{"formula": "[Ce(HSO4)(H2O)7]³⁺(aq)", "case": "dodecahedral, singlet, ligand bound by 1 sulfuryl O, protonated at sulfuryl O; ligand, in any protonation state: sulfate", "xc": "B3LYP-D4/C-PCM with 12 explicit outer waters", "mean bond length from Ce to the ligand's sulfuryl O [Å]": 2.341, "mean bond length from Ce to water [Å]": 2.413, "number of hydrogen bonds donated to the outer waters": 13, "number of hydrogen bonds accepted from the outer waters": 0.00}